Simulation summary

tetragonal CaCdMnF₆ (P4₂nm) / r²SCAN+U / electron effective mass mn* (density of states): 0.35 mₑ / effective conduction band density of states (300 K): 5.2e+18 cm^-3 / energy offset of the next same-spin conduction band: 1.22 eV / energy of the opposite-spin conduction band minimum above the CBM: 0.27 eV / hole mass: 6.4 mₑ / valence-band density-of-states effective mass: 14 mₑ
monoclinic K₂Al(CO₃)(PO₄) (P2₁/m) / DFT-r2SCAN / electron effective mass mn* (density of states): 0.58 mₑ / effective conduction band density of states (300 K): 1.1e+19 cm^-3 / energy separation between the two lowest conduction bands: 1.14 eV / hole mass: 18 mₑ / valence-band density-of-states effective mass: 17 mₑ / effective DOS Nv (T = 300 K): 1.8e+21 cm^-3
monoclinic KTl₃In₂Br₆ (C2/m) / r²SCAN+rVV10 / electron effective mass mn* (density of states): 0.84 mₑ / effective conduction band density of states (300 K): 1.9e+19 cm^-3 / energy separation between the two lowest conduction bands: 0.76 eV / hole mass: 0.64 mₑ / valence-band density-of-states effective mass: 1.1 mₑ / effective DOS Nv (T = 300 K): 3.1e+19 cm^-3
cubic ZnTa₄S₈ (F-43m) / DFT-r2SCAN / electron effective mass mn* (density of states): 1.8 mₑ / effective conduction band density of states (300 K): 5.8e+19 cm^-3 / energy separation between the two lowest conduction bands: 0.63 eV / hole mass: 2.2 mₑ / valence-band density-of-states effective mass: 9.8 mₑ / effective DOS Nv (T = 300 K): 7.7e+20 cm^-3